Crystal	Space group	Case	Functional	Remark	Result	lab value
barium hexafluorostannate	Fm-3m	-	LDA	-	heat of formation -3.27 eV atom⁻¹	-
TlCdRhI6	P312	-	rMS-RPBEl	-	hole effective mass (harmonic mean over directions) 1.171 m_e	-
Sr4As2ClBr	P2/m	biaxially strained by +1% in the (100) plane	rev-vdW-DF2	-	calculated energy gap 1.16 eV	-
HfNbV2C4	Cmmm	-	PBEsol	-	Debye temperature derived from elastic moduli 745.2 K	-
RbSnInBr6	P312	-	PBEsol	-	cell volume per atom 38.3 Å³/atom	-
LaScSe2	R3m	-	optB86b-vdW	-	cell volume per atom 24.0 Å³/atom	-
Nb4Ni4SiGe3	I4mm	ε_[110] = -0.75%, uniaxial	SevenNet-0 (machine-learned potential)	without LO-TO splitting	maximum zone-center phonon frequency (no LO-TO splitting) 364 cm^-1	-
GePb3	I-42d	-	r2SCAN	-	lowest zone-center optical phonon frequency (negative if imaginary) 10.47 cm^-1	-
GaIn6P2As5	R3m	-	PET-OMat-S (machine-learned potential)	without LO-TO splitting	maximum zone-center phonon frequency (no LO-TO splitting) 324 cm^-1	-
FeRuIr6	Cmmm	-	MACE-MPA-0 (machine-learned potential)	not the ground state	bulk elastic modulus 370 GPa	-
TiNb2	Cmcm	-	HISS	-	cell volume per atom 17.6 Å³/atom	-
CuGePO	R3m	-	SevenNet-0 (machine-learned potential)	-	elastic constant C44 20.45 GPa; ν_VRH 0.364; polycrystalline longitudinal sound velocity 4.632 km s⁻¹; vt (polycrystal) 2.144 km s⁻¹; Debye temperature derived from elastic moduli 288.6 K	-
ScInAl2N4	P-4m2	-	LDA	doubtful: it includes the strain energy of another functional's geometry	heat of formation -1.30 eV atom⁻¹	-
PdZn3	Cmcm	-	AM05	-	cell volume per atom 13.8 Å³/atom	-
TiMoIr3Co3	P-4m2	-	PBEsol	-	electron-phonon resistivity at 300 K 14.7 μΩ cm	-
beta-Nb2C	P-31m	-	r2SCAN+SOC	-	calculated energy gap 0.00 eV	NbC0.5 (alloy, orthorhombic): band gap = 0 eV (a metal, no gap)